Calculated properties

Calculations on an O atom (neighbours Ga at 1.81 Å (which has 4 O), Ga at 1.90 Å (5 O), In at 2.08 Å (5 O)) in amorphous In-Ga oxide (In:Ga = 1:2) (defect-free, quenched sample 8) with LAK ΔSCF on r²SCAN geometries (remark: not checked against measurements; a learned potential made the glass) yield a ΔBE(O 1s) relative to the O mean in the defect-free film of -0.19 eV.

Calculations on a Cl atom (in ClH2Si; bonded to Si) of reacted SiH2Cl2 (split into ClH2Si (on P) and Cl (on In)) on clean InP(110) surface (coverage 0.68 × 10¹⁴ cm⁻²) with r²SCAN ΔSCF on r²SCAN+rVV10 geometries (remark: not checked against measurements; other products may be lower) yield a Cl 2p3/2 binding energy minus that of Cl bonded to Si in gaseous SiH₂Cl₂ of -1.54 eV, a Cl 2p3/2 CLS in the initial-state approximation, relative to Cl bonded to Si in isolated SiH₂Cl₂ molecules of 0.54 eV and a final-state contribution to the Cl 2p3/2 core-level shift relative to Cl bonded to Si in gas-phase SiH₂Cl₂ of -2.08 eV.